DFT results

Crystal, Case, Method, Remark, Result
clean aluminum (111) surface, "ordered monolayer of the carboxylic acid C7H6O2 (R-COOH → RCOO* + ½ H2, R = phenyl), coverage 3.63 molecules nm⁻², 1 per surface cell", r2SCAN+rVV10 on rev-vdW-DF2 geometries, not checked against measurements; a thicker slab binds a little more weakly, "reaction energy per molecule (from the uncoated surface and the gas, negative if favourable) -2.11 eV"
clean iridium (111) surface, "ordered monolayer of the alkyne C8H6 (R-C≡CH → RCC* + ½ H2, R = phenyl), coverage 3.93 molecules nm⁻², 2 per surface cell", rev-vdW-DF2, not checked against measurements; a thicker slab probably binds a little more strongly, "reaction energy per molecule (from the uncoated surface and the gas, negative if favourable) -2.06 eV; reaction energy per area (from the uncoated surface and the gas, negative if favourable) -8.1 eV/nm²"